[DFT-r2SCAN] La4Ga3Al (Pmm2): net magnetic moment μ = 0.00 μB/atom
[DFT-r2SCAN] PdV4S8 (I-4m2): net magnetic moment μ = 0.47 μB/atom
[r2SCAN+rVV10] Ba4Ga2O (P21/m): net magnetic moment μ = 0.03 μB/atom
[r2SCAN+rVV10] Ba5Bi3 (P63/mcm): net magnetic moment μ = 0.00 μB/atom
[DFT-r2SCAN] Cr2MnAl (F-43m): net magnetic moment μ = 0.97 μB/atom
[DFT-r2SCAN] SrBiTeO6 (P-31c): net magnetic moment μ = 0.00 μB/atom
[r2SCAN+rVV10] Sr6PdN (C2/m): net magnetic moment μ = 0.00 μB/atom
[r2SCAN+rVV10] LiAl2Br8 (C2/m): net magnetic moment μ = 0.00 μB/atom
[r2SCAN+rVV10] Y2P (R-3m): net magnetic moment μ = 0.00 μB/atom
[DFT-r2SCAN] CuMg30SnO32 (P4/mmm): net magnetic moment μ = 0.00 μB/atom
[DFT-r2SCAN] BaCaGa (C2/m): net magnetic moment μ = 0.00 μB/atom
[DFT-r2SCAN] Sr5Ga2N4 (Cmce): net magnetic moment μ = 0.00 μB/atom
[r2SCAN+U] BaAlCr2O8 (P1): net magnetic moment μ = 0.08 μB/atom
[DFT-r2SCAN] Y3RhSi3 (Pnma): net magnetic moment μ = 0.00 μB/atom
[DFT-r2SCAN] La4RhAu (P4/mcc): net magnetic moment μ = 0.00 μB/atom
[DFT-r2SCAN] Ca6Ge2N (Fm-3m): net magnetic moment μ = 0.00 μB/atom